At the r2SCAN+U level, YNiInO5 [Pbam] (no spin) shows an energy of formation of -2.12 eV/atom.

At the r²SCAN level, RbLi(NO3)2 [P-421m] shows an energy of formation of -0.97 eV/atom.